Simulation summary

| Crystal | Symmetry | Functional | Remark | SrCaRu2Ge2–SrCaRu2Si2 mixing energy (P4mm endmembers as reference) [meV/atom] |
|---|---|---|---|---|
| ordered Sr0.5Ca0.5RuSi0.25Ge0.75 | I4mm | optB88-vdW | doubtful: it includes the strain energy of another functional's geometry | -3.632 |